Simulation summary

an As vacancy near the interface of Al2O3 on As-terminated In0.5Ga0.5As(001), 3.8 Å into the In0.5Ga0.5As from interface 1, the upper As-terminated (001) face of In0.5Ga0.5As against Al2O3, at a site bonded to 2 Ga + 2 In
functional: HSE06
remark: one site in one model; one charge is only metastable; includes a wider rearrangement of the stack; this method missed its lab check; includes rebonding
vertical level above valence band of In0.5Ga0.5As (charge 0 to +1): -0.01 eV
relaxation energy after the vertical transition (charge 0 to +1): 0.60 eV
mass-weighted displacement ΔQ between the charge states (+1/0): 17.7 amu^½ Å